{"compound": "Rh2ZnSi", "space_group": "Fm-3m", "system": "(110) surface", "method": "r²SCAN", "adsorption energy of C by r2SCAN [eV]": 3.067, "adsorption energy of CH3 by r2SCAN [eV]": 0.79, "adsorption energy of C less that of CH3 by r2SCAN [eV]": 2.28}
{"compound": "Pd12ZnBi3", "space_group": "P4/mmm", "system": "(114) surface", "method": "r²SCAN", "adsorption energy of C by r2SCAN [eV]": 2.454}
{"compound": "Cu2Pt5", "space_group": "C2/c, #15", "system": "(201) surface", "method": "r²SCAN", "adsorption energy of C by r2SCAN [eV]": 1.895, "adsorption energy of CH3 by r2SCAN [eV]": 0.24, "adsorption energy of C less that of CH3 by r2SCAN [eV]": 1.65}
{"compound": "arsenopyrite-type RhSb2", "system": "(010) surface, slab: large", "method": "r²SCAN", "adsorption energy of C by r2SCAN [eV]": 3.81, "adsorption energy of O by r2SCAN [eV]": 0.80, "adsorption energy of C less that of O by r2SCAN [eV]": 3.01}
{"compound": "U3Co2Ni4", "space_group": "P-1", "system": "(001) surface", "method": "r²SCAN", "adsorption energy of C by r2SCAN [eV]": 1.584, "adsorption energy of CH3 by r2SCAN [eV]": 0.02, "adsorption energy of C less that of CH3 by r2SCAN [eV]": 1.56}
{"compound": "Y3Rh", "space_group": "Pnma", "system": "(100) surface, slab: large", "method": "r²SCAN", "adsorption energy of C by r2SCAN [eV]": 0.43}
{"compound": "Rh2As", "space_group": "Fm-3m", "system": "(100) surface, slab: large", "method": "r²SCAN", "adsorption energy of C by r2SCAN [eV]": 0.72, "adsorption energy of O by r2SCAN [eV]": 0.54, "adsorption energy of C less that of O by r2SCAN [eV]": 0.178}
{"compound": "PbCdPd3S2", "space_group": "R-3m, #166", "system": "(0001) surface", "method": "r²SCAN", "adsorption energy of C by r2SCAN [eV]": 3.539, "adsorption energy of CH3 by r2SCAN [eV]": 1.32, "adsorption energy of C less that of CH3 by r2SCAN [eV]": 2.22}
{"compound": "Heusler AlTaCo2", "system": "(110) surface", "method": "r²SCAN", "adsorption energy of C by r2SCAN [eV]": 0.814, "adsorption energy of CH3 by r2SCAN [eV]": -0.08, "adsorption energy of C less that of CH3 by r2SCAN [eV]": 0.89}
{"compound": "Ni7SnP2", "space_group": "I4/mmm", "system": "(114) surface, slab: large", "method": "r²SCAN", "adsorption energy of C by r2SCAN [eV]": 2.15, "adsorption energy of O by r2SCAN [eV]": -0.16, "adsorption energy of C less that of O by r2SCAN [eV]": 2.31}
{"compound": "In12Pt7Sr2", "space_group": "P-6, #174", "system": "(21-31) surface, slab: large", "method": "r²SCAN", "adsorption energy of C by r2SCAN [eV]": 3.665}
{"compound": "Hf4C3O", "space_group": "Cmmm, #65", "system": "(201) surface, slab: large", "method": "r²SCAN", "adsorption energy of C by r2SCAN [eV]": 2.78, "adsorption energy of F by r2SCAN [eV]": -2.40, "adsorption energy of C less that of F by r2SCAN [eV]": 5.18}
{"compound": "GaCo4Mn3", "space_group": "I4/mmm, #139", "system": "(100) surface, slab: large", "method": "r²SCAN", "adsorption energy of C by r2SCAN [eV]": 1.08, "adsorption energy of CO by r2SCAN [eV]": -2.09, "adsorption energy of C less that of CO by r2SCAN [eV]": 3.17}
{"compound": "Ga3Co4Ge", "space_group": "R3, #146", "system": "(21-31) surface", "method": "r²SCAN", "adsorption energy of C by r2SCAN [eV]": 1.982, "adsorption energy of CH3 by r2SCAN [eV]": 0.51, "adsorption energy of C less that of CH3 by r2SCAN [eV]": 1.47}
{"compound": "La3Ni4Si4", "space_group": "Immm", "method": "r²SCAN", "adsorption energy of C by r2SCAN [eV]": 1.641, "adsorption energy of CH3 by r2SCAN [eV]": -0.05, "adsorption energy of C less that of CH3 by r2SCAN [eV]": 1.69}
{"compound": "BiPd12Y3", "space_group": "P4/mmm, #123", "system": "(001) surface", "method": "r²SCAN", "adsorption energy of C by r2SCAN [eV]": 1.204, "adsorption energy of CH3 by r2SCAN [eV]": 0.76, "adsorption energy of C less that of CH3 by r2SCAN [eV]": 0.44}
{"compound": "Cu3Au-type CdPt3", "system": "(111) surface", "method": "r²SCAN", "adsorption energy of C by r2SCAN [eV]": 1.53, "adsorption energy of CH3 by r2SCAN [eV]": 0.53, "adsorption energy of C less that of CH3 by r2SCAN [eV]": 1.00}
{"compound": "MnP-type MoAs", "system": "(101) surface", "method": "r²SCAN", "adsorption energy of C by r2SCAN [eV]": 2.71, "adsorption energy of O by r2SCAN [eV]": -0.53, "adsorption energy of C less that of O by r2SCAN [eV]": 3.25}
{"compound": "NiCoHf", "space_group": "Imma, #74", "system": "(101) surface", "method": "r²SCAN", "adsorption energy of C by r2SCAN [eV]": 0.859}
{"compound": "cattierite (CoS2)", "system": "(100) surface, slab: large", "method": "r²SCAN", "adsorption energy of C by r2SCAN [eV]": 3.438, "adsorption energy of CH3 by r2SCAN [eV]": 0.97, "adsorption energy of C less that of CH3 by r2SCAN [eV]": 2.47}
{"compound": "Pb2Pd3As", "space_group": "Cmc2_1, #36", "system": "(100) surface", "method": "r²SCAN", "adsorption energy of C by r2SCAN [eV]": 4.121, "adsorption energy of CH3 by r2SCAN [eV]": 1.16, "adsorption energy of C less that of CH3 by r2SCAN [eV]": 2.96}
{"compound": "HfPt2Si", "space_group": "Pnma, #62", "system": "(110) surface, slab: large", "method": "r²SCAN", "adsorption energy of C by r2SCAN [eV]": 2.73, "adsorption energy of O by r2SCAN [eV]": -1.15, "adsorption energy of C less that of O by r2SCAN [eV]": 3.877}
{"compound": "LaNi2As2", "space_group": "P4/nmm", "system": "(100) surface, slab: large", "method": "r²SCAN", "adsorption energy of C by r2SCAN [eV]": 2.86, "adsorption energy of O by r2SCAN [eV]": -1.53, "adsorption energy of C less that of O by r2SCAN [eV]": 4.39}
{"compound": "PtFe7", "space_group": "Im-3m, #229", "system": "(110) surface, slab: large", "method": "r²SCAN", "adsorption energy of C by r2SCAN [eV]": 1.48, "adsorption energy of O by r2SCAN [eV]": -1.28, "adsorption energy of C less that of O by r2SCAN [eV]": 2.765}
{"compound": "TbPd5Al2", "space_group": "I4/mmm", "system": "(001) surface", "method": "r²SCAN", "adsorption energy of C by r2SCAN [eV]": 2.918, "adsorption energy of CH3 by r2SCAN [eV]": 0.06, "adsorption energy of C less that of CH3 by r2SCAN [eV]": 2.85}